DFT results

Formula & Space group & System & Theory & Result \\
\hline
zirconium vanadium germanide ZrVGe & I4/mmm & (001) face, 7.2-Å-thick slab & r²SCAN+rVV10 & electronic DOS in a window of about ±0.2 eV centered on the Fermi energy 0.793 states/eV per atom \\
RuCo2Ni2Al5 & Cm & (11-20) surface, 6.1 Å film & PBEsol & workfunction 4.91 eV \\
Al2 Cu2 Hg4 Se5 Te3 & Pm & - & PET-OMat-S (machine-learned potential) & bulk modulus K 45 GPa \\
geikielite (MgTiO₃) & R3̄ & Cd at the Ti position, 12.5% Cd doping & HSE06 & a 5.080 angstrom; length of lattice vector c 13.97 angstrom; avg. dopant–NN distance (6 neighbors) 2.173 angstrom; volume change per atom 2.265 % \\